Computed values

| crystal | case | method | remark | result |
|---|---|---|---|---|
| a-InGaZnO<sub>4</sub> (cooling rate 270 K/ps) | Zn atom (bonded to 4 O at 1.91 to 2.05 Å), defect-free, quenched sample 3 | HSE06 on r2SCAN geometries | such values missed their lab check; a learned potential made the glass; the sign means little, as η is near 1 | QCC C_Q for Zn-67 10.5 MHz |
| hydroxylated ZrO<sub>2</sub>(-111) in the monoclinic phase, with 4.5 bridging OH/nm² | MoCl5 adsorbed on a full inhibitor layer of acetic acid (bound by AcOH + OH* → C2H3O2* + H2O; 4.5 per nm²), 1.33 nm² cell | transition-state theory on HSE06-D3(BJ)//r2SCAN+rVV10 | not checked against measurements; with estimated vibrations | k<sub>B</sub> T² d ln k<sub>des</sub>/dT for molecular desorption at 400 °C 0.74 eV; 250 °C rate constant for desorption as the intact molecule, as log10(k/s⁻¹) 9.4; 400 °C rate constant for desorption as the intact molecule, as log10(k/s⁻¹) 11.0; 550 °C rate constant for desorption as the intact molecule, as log10(k/s⁻¹) 12.0 |